According to rev-vdW-DF2, Al(C₂H₅)Cl adsorbed on the Al/Co-terminated CoAl(110) surface has a closest Al(ads)–Co(surf) contact of 2.26 Å, a shortest bond from adsorbate Al to surface Al of 3.01 Å, a closest Cl(ads)–Co(surf) contact of 2.41 Å, a length of the Al–C bond in the adsorbed state of 1.97 Å, a length of the longest C-H bond within the adsorbed species of 1.11 Å and a d_C–C of the adsorbed species of 1.53 Å.